Simulation summary

According to HSE, the neutral magnesium vacancy (VMg) (site 4 of 5) in InAgMg14 (P4/mmm) (supercell size: 32 atoms) has a near-Fermi-level density of states (DOS, window half-width ≈ 0.4 eV) of 0.400 states/eV per atom.

According to r²SCAN, a substitutional phosphorus impurity at the arsenic site (PAs) (next to 4 Ga) in Ga2In2BAs5 (I-4m2) (on 1 of 25 sublattice sites) has a substitution energy of -0.12 eV.

According to r²SCAN, a substitutional bismuth impurity at the nickel site (BiNi) in D019 InNi3 (on 1 of 18 sublattice sites) has a net spin magnetisation per cell of 0.000 μ_B and a largest atomic spin magnetic moment of 0.000 μ_B.

According to GGA-PBEsol, the neutral zinc vacancy (VZn) (8-fold site) in Sn3Zn6Sr2 (P31m) (supercell size: 33 atoms) has an average outward displacement of the defect's nearest neighbors of -0.231 Å and a largest displacement of a host atom of 1.266 Å.

According to LDA+U, the (110) facet of VRb2F2Cl4 (C2/m) (d_slab = 11.2 Å) has a net magnetic moment μ of 0.11 μB per atom.

According to r2SCAN+rVV10, MoNbS3Se (P1) has a near-Fermi-level density of states (DOS, window half-width ≈ 0.4 eV) of 0.460 states/eV per atom.

According to DFT-LDA, the (110) surface of Ag2CdSiSe2Te2 (Fmm2) (12.1 Å film) (remark: doubtful: the cells may differ in a second way, such as a distortion that only some of them made, so their differences needn't come from the stated change) has a theoretical minimum vertical band gap of 0.985 eV.

According to r²SCAN, a substitutional manganese impurity at the niobium site (MnNb) in Pd2Nb (Immm) (on 1 of 9 sublattice sites) has a near-Fermi-level density of states (DOS, window half-width ≈ 0.4 eV) of 0.612 states/eV per atom, a spin polarization near the Fermi level of -0.32 %, a net spin magnetisation per cell of 2.954 μ_B and a largest atomic spin magnetic moment of 4.057 μ_B.